We ran r2SCAN+rVV10 on a vacuum-separated ZrO₂ (001) slab containing 6 cation layers and constructed from the monoclinic structure (space group P21/c) (2 × 1 lateral supercell, no passivation, Al_Zr ×2 and V_O ×1 per 54 Å² cell, dopants in the mid-slab layers) (remark: not checked against measurements; the doped film is only metastable) and found that its E_sol (α-Al2O3 and m-ZrO₂ references) is 1.216 eV per Al and its abs. change in face-to-face E_vac offset (doped vs. undoped) is 0.01 eV.